{"compound": "Fe₄Ir₂GaGe", "space_group": "P4̄m2", "method": "PET-OMat-S (machine-learned potential)", "heat of formation [eV per atom]": -0.16}
{"compound": "Ru7Si2O12", "space_group": "C2/c", "method": "r2SCAN", "remark": "doubtful: the cells may be in different spin or electronic states, so their differences needn't come from the stated change; without LO-TO splitting", "highest-frequency Γ mode without LO–TO splitting [cm-1]": 921}
{"compound": "K₂Pd₂CoS₄", "space_group": "Fmmm", "system": "FM state", "method": "r2SCAN", "maximum local spin moment [μB]": 1.066}
{"compound": "Ni₃Ga", "space_group": "I4/mmm", "system": "+0.75% uniaxial deformation along [110]", "method": "r2SCAN", "mean magnitude of the group velocity on the Fermi surface [10⁵ m/s]": 1.801, "energy relative to the unstrained structure [meV/atom]": 0.158, "uniaxial stress (tension positive) [GPa]": 0.999}